Calculated properties

According to PBE0-D3(BJ) on r2SCAN+rVV10 geometries, one NH3 molecule in amorphous phase of As2Se3 (remark: not checked against measurements; a learned potential made the glass; in some cells one of the path's saddles is unconfirmed, so the barrier may be too low, or a lower path may be missing) has a median permeation barrier over 5 cells (highest point on the lowest-barrier path through the glass, relative to the free gas) of 0.32 eV. At the harmonic transition-state theory on optB88-vdW//rev-vdW-DF2 level, the decomposition of SiH3CH3* to SiH2CH3* + H* over Ni/Si-terminated NiSi(111) in the presence of coadsorbed CH3 (5.2 nm⁻²) (A = 1.16 nm²) (remark: the same calculation in rev-vdW-DF2 missed its lab check on clean surfaces' barriers; any barrier to entering the layer is left out; DFT didn't follow the whole path) shows a log10 of the probability of reaction per impinging gas molecule at 300 °C, provided the layer does not block it of -7.7.